compound	system	theory	remark	nuclear quadrupole coupling constant C_Q of ¹⁷O [MHz]
amorphous InGaZnO4 cooled from the melt at 270 K/ps	O atom (bonded to 3 In and 1 Zn at 2.00 to 2.22 Å), defect-free, melt-quenched sample 6	r²SCAN with semicore states	such values missed their lab check; a learned potential made the glass; the sign means little, as η is near 1	-1.90